DFT results

[r2SCAN] Mn3 Nb1 Zn8 (P3m1), under an applied pressure of 10 GPa: lattice constant a = 4.851 Å, lattice constant c = 7.895 Å, density = 8.059 g/cm³, mean distance to the nearest neighbour = 2.517 Å, shortest distance from Mn to its first shell of neighbours = 2.768 Å, longest distance from Mn to its first shell of neighbours = 3.018 Å